Calculated properties

| compound | method | remark | result |
|---|---|---|---|
| the gas-phase dissociation SiMe3(tBu) → SiMe2(tBu) + CH3 | CCSD(T)//ωB97X-D3(BJ) | not checked against measurements | bond dissociation energy at 0 K 3.93 eV |
| Si diffusion along the Σ3 (110) twist grain boundary in bcc W | PBEsol | the same calculation in r2SCAN missed its lab check | migration barrier of the pair of substitutional Si and a vacancy on W sites (along [1-12]) 1.81 eV; migration barrier of the pair of substitutional Si and a vacancy on W sites (along [1-1-1]) 1.81 eV |